DFT results

clean Ru(0001), reaction MoCl5 → MoCl4* + Cl* at a full inhibitor layer of 3-hexyne (bound by hexyne → C6H9* + ½ H2; 3.2 per nm²), cell footprint 1.57 nm² by optB88-vdW//r2SCAN+rVV10 (remark: not checked against measurements; a product has no bond to the surface, and might desorb) -> energy change of reaction from isolated reactants to adsorbed products -1.58 eV
reaction MoCpN(CO)* → MoCpN* + CO* on Mo(110) by r2SCAN+rVV10//rev-vdW-DF2 (remark: this method puts whole depositions too far uphill) -> ΔE$_{rxn}$ (species adsorbed separately) 0.72 eV